Simulation summary

| formula | system | functional | shortest W–Ni interatomic distance [Å] | shortest W–Al interatomic distance [Å] | smallest distance between two W atoms [Å] | Bader-analysis charge state of the tungsten solute (negative = electrons gained) [e] | expansion normal to the boundary relative to the clean boundary [Å] |
|---|---|---|---|---|---|---|---|
| W-on-Al substitutional defect at a CsCl-type NiAl Σ5 (210)[001] symmetric tilt CSL boundary | 5.45 solute atoms/nm² | r2SCAN meta-GGA | 2.54 | 2.77 | 2.86 | -0.08 | -0.03 |